## Al₅CdO₈ (space group F4̄3m, #216)
r2SCAN, for the best-conducting or the mean polarisation results
lowest plasmon energy ħω_p (highest-conductivity or averaged polarization): 1.64 eV

## HfAs₂ (space group Pnma, #62)
r2SCAN, for the best-conducting or the mean polarisation results
remark: above a zero of ε1 at 0.23 eV that is too damped to count
lowest plasmon energy ħω_p (highest-conductivity or averaged polarization): 19.90 eV